Task: estimate the PBEsol result for ordered Ag3PTe0.5S3.5 (#6).
Answer: mixing energy relative to Ag3PS4 and Ag3PTe4 in the Pmn21 structure 16.37 meV per atom